Simulation summary

At the HSE06 level, N_O defect near the interface between amorphous HfO2 and the amorphous InGaZn4O7 beneath it (4.0 Å from interface 2 in a-InGaZn4O7, coordinated by 1 Ga and 2 Zn) (remark: one site in one model; shallow levels aren't counted; includes a wider rearrangement of the stack; a more oxidized form may be more stable) shows a most stable defect charge state with the Fermi energy at the amorphous InGaZn4O7 valence-band edge of 5 e and a charge state of lowest formation energy at the conduction band minimum of amorphous InGaZn4O7 of -1 e.